DFT results

formula  symmetry  case  functional  result  experiment
tetragonal K<sub>2</sub>CdZrO<sub>4</sub>  No. 82  -  r2SCAN+D3(BJ)-ATM  frequency of the lowest Γ-point optical mode (negative values denote imaginary frequencies) 86.60 1/cm; one-third of the trace of the high-frequency dielectric tensor 3.108; polarization-averaged long-wavelength refractive index 1.763; double refraction (n<sub>e</sub> − n<sub>o</sub>) -0.045  -
BaCaO2  P63/mmc  -  DFT-r2SCAN  E<sub>f</sub> -2.92 eV atom⁻¹  -
2H-silicon carbide  No. 186  shear strain of +4.5% between the [11-20] and [1-100] directions  DFT-PBEsol  frequency of the lowest Γ-point optical mode (negative values denote imaginary frequencies) 249.6 1/cm; one-third of the trace of the high-frequency dielectric tensor 7.171; polarization-averaged long-wavelength refractive index 2.678  unstrained SiC (2H, P63mc): electronic permittivity 6.84 (along c), refractive index 2.6686 (at 500 nm)
BeZnS2  Pmc21  -  PET-MAD-S 1.6 (machine-learned potential)  B<sub>0</sub> 84 GPa  -